Computed values

formula, space group, theory, result
Zn4PtMg5, "P4/mmm, no. 123", r2SCAN meta-GGA, volume 16.9 Å³/atom
TiTeSe4, "C2/m, no. 12", r2SCAN with spin–orbit coupling, r2SCAN gap with the coupling 0.00 eV
LaAuAsF, P4/nmm, r2SCAN meta-GGA, formation energy -2.08 eV/atom
AmSiF7, "P21, no. 4", r2SCAN meta-GGA, electron density of states mass 20 m_e; effective density of conduction states at 300 K 2.2e+21 per cm³; distance to the next conduction band of its spin 0.00 eV; distance to the conduction bottom of the other spin 2.61 eV; hole density of states mass 26 m_e; effective density of valence states at 300 K 3.2e+21 per cm³
Zn2Y2Ca, "P4/mbm, no. 127", r2SCAN meta-GGA, mean Bader charge (Ca) 1.17 e; mean Bader charge (Y) 1.29 e; mean Bader charge (Zn) -1.88 e
YCu3Co4O12, Im-3, r2SCAN+U shifted to the HSE06 gap, refractive index at long wavelengths 2.76; electronic permittivity 7.62; refractive index at 589 nm 3.12; onset of direct absorption at 1 per μm 2.25 eV; theoretical onset above band gap 0.05 eV; onset of direct absorption at 10 per μm 2.69 eV
Sc11Ge10, I4/mmm, r2SCAN meta-GGA, elastic constant (C11) 165 GPa; elastic constant (C12) 68.8 GPa; elastic constant (C13) 52.6 GPa; elastic constant (C33) 149 GPa; elastic constant (C44) 57.8 GPa; elastic constant (C66) 70.0 GPa
Sn4NiY, "Cmmm, no. 65", r2SCAN meta-GGA, resistivity times mean free path along worst axis 54.5 ×10⁻¹⁶ Ω m²
NaAm3TaO6, R-3c, r2SCAN meta-GGA, magnetic moment 0.00 μB/atom
In8Bi3, C2/m, r2SCAN+rVV10, colour CIELAB (L*) 91; colour CIELAB (a*) 1; colour CIELAB (b*) -1; colour CIELAB (C*) 1
Tl2Ni(SO4)2·6H2O, "P21/c, no. 14", HSE06 hybrid DFT, theoretical least direct gap 5.94 eV; theoretical band gap with spin-orbit coupling 5.75 eV
InCu2F6, "Pnnm, no. 58", r2SCAN meta-GGA, elastic constant (C11) 35.2 GPa; elastic constant (C12) 18.0 GPa; elastic constant (C13) 43.8 GPa; elastic constant (C22) 66.9 GPa; elastic constant (C23) 34.9 GPa; elastic constant (C33) 128 GPa
Au5Pd6Ca, "Immm, no. 71", r2SCAN meta-GGA, plasma frequency 4.62 eV; rms Fermi velocity 7.12 ×10⁵ m/s; resistivity times mean free path 17.2 ×10⁻¹⁶ Ω m²; lowest plasma frequency 4.24 eV; highest plasma frequency 5.14 eV; resistivity times mean free path along best axis 14.1 ×10⁻¹⁶ Ω m²
NpP2ClO8, "C2/m, no. 12", HSE06 hybrid DFT, theoretical band gap 1.92 eV
Ti4Ni2Pt3, C2/m, r2SCAN meta-GGA, field gradient Vzz (Ni) 2.00 ×10²¹ V/m²; field gradient's asymmetry (Ni) 0.10; quadrupole coupling size (Ni) 7.82 MHz; highest NQR line (Ni) 3.92 MHz
SnLiRbSb2, "I-4m2, no. 119", r2SCAN+rVV10, sunlight absorbed by an opaque piece 66 %; daylight through a 10 nm film 46 %; width of hyperbolic range 0.00 eV; mean interband ε2 from 800 to 2500 nm 4.9